{"formula": "(101)-oriented alpha-cristobalite SiO2 with a silanol number of 4.9 OH/nm2 (all single silanols)", "case": "reaction O-SnMe3* + H2O → O-SnMe2(OH)* + CH4 (co-reactant's ligand exchange; following O-H* + SnMe4 → O-SnMe3* + CH4; the grafted Sn is bonded to one O of the surface), simulation cell of area 1.63 nm²", "xc": "RPBE//r2SCAN+rVV10", "remark": "r2SCAN+rVV10 missed its lab check on barriers", "energy barrier relative to the adsorbed reactants [eV]": 1.43, "ΔETS (vs. separated reactants) [eV]": 1.14, "E(TS) − E(adsorbed products) [eV]": 1.94}